Calculated properties

[DFT (PBE)] V8Pt(101) surface (#139): work function = 3.74 eV